Calculated properties

Calculations on an O atom (bonded to 2 In, 1 Ga and 1 Zn; 3.08 Å from the defect) at an O vacancy (charge 0; the missing O was bonded to 1 In and 2 Ga; nearest metals In at 1.6 Å, Ga at 1.8 Å, Ga at 2.1 Å, In at 2.9 Å and In at 3.6 Å) in amorphous phase of In-Ga-Zn-O with 2:3:1 cation stoichiometry with r2SCAN (remark: not checked against measurements; a learned potential made the glass; with the core hole its sign may differ) yield an initial-state contribution to the O 1s binding energy shift from the average over O atoms in the defect-free film of -0.01 eV and an initial-state O 1s core-level binding energy shift relative to the same atom in the defect-free structure of -0.05 eV.
Calculations on an O atom (bonded to 3 Ga; 2.88 Å from the defect) at interstitial H (charge -1; as H on metal; nearest metals Ga at 1.7 Å, In at 1.8 Å, Ga at 2.3 Å, In at 2.8 Å and Ga at 3.6 Å) in amorphous In-Ga-O with In:Ga = 1:5 with r2SCAN (remark: not checked against measurements; a learned potential made the glass; usually not the lowest form at this charge; without the cell's charged background, about 0.2 eV higher per unit of positive charge; with the core hole its sign may differ) yield an initial-state contribution to the O 1s binding energy shift from the average over O atoms in the defect-free film of 0.33 eV and an initial-state O 1s core-level binding energy shift relative to the same atom in the defect-free structure of 0.06 eV.
Calculations on an O atom (bonded to 1 In, 1 Ga and 2 Zn; 2.79 Å from the defect) at an O vacancy holding one H (charge -1; as H on metal; the missing O was bonded to 1 In, 1 Ga and 1 Zn; nearest metals Zn at 1.7 Å, In at 2.0 Å, Ga at 2.6 Å, Ga at 3.4 Å and Ga at 3.6 Å) in amorphous InGaZnO4 quenched at 3 K/ps with r2SCAN (remark: not checked against measurements; a learned potential made the glass; metals trap two of the electrons, and in HSE06 such forms are almost never as stable as charge +1; without the cell's charged background, about 0.2 eV higher per unit of positive charge; with the core hole its sign may differ) yield an initial-state contribution to the O 1s binding energy shift from the average over O atoms in the defect-free film of 0.42 eV and an initial-state O 1s core-level binding energy shift relative to the same atom in the defect-free structure of -0.04 eV.